First-principles data

Calculations on TiVO4 (space group I41md) (start: r²SCAN+U) with spin-polarised G₀W₀@r2SCAN+U (with r2SCAN+U's spin-orbit coupling added) yield an onset of empty d states above the conduction band bottom in r2SCAN+U-based G0W0 with spin-orbit interaction of 0.00 eV.